First-principles data

With PBEsol on HSE06 geometries, we obtain for a regular C-C bond (charge +2; 1.2 Å into the 4H-SiC from the interface at the Si face (0001) of 4H-SiC; nearest its centre are C at 0.8 Å, C at 0.8 Å and C at 2.0 Å) in a stack of SiO2 on the polar faces of 4H-SiC (model 4) (remark: atoms' shifts narrowly missed their lab check; one small model of the interface; a bond of the stack has broken) an initial-state C 1s binding-energy shift caused by the defect (one atom 3.2 Å from the defect's centre) of 0.73 eV, an initial-state C 1s binding-energy shift caused by the defect (one atom 3.3 Å from the defect's centre) of 0.97 eV, an initial-state O 1s binding-energy shift caused by the defect (one atom 3.3 Å from the defect's centre) of 1.02 eV and an initial-state Si 2p binding-energy shift caused by the defect (mean over 2 atoms 3.7 Å from the defect's centre) of 0.82 eV.